indium vanadium oxide In₃VO₄ [Imm2, No. 44] / HSE06 (remark: without LO-TO splitting) / top optical phonon: 844 cm⁻¹
CaMgSbI [R3̄m, No. 166] / PET-OMat-S+D3(BJ) (machine-learned potential) (remark: without LO-TO splitting) / top optical phonon: 262 cm⁻¹
intermetallic Ti₂NbV₂Fe [C2/m, No. 12], biaxially strained by -3% in the (100) plane / HSE06 (remark: without LO-TO splitting) / top optical phonon: 412 cm⁻¹
Th₂NAsO [P3m1, No. 156], biaxially strained by +1.5% in the (0001) plane / GGA-PBEsol (remark: without LO-TO splitting) / top optical phonon: 488 cm⁻¹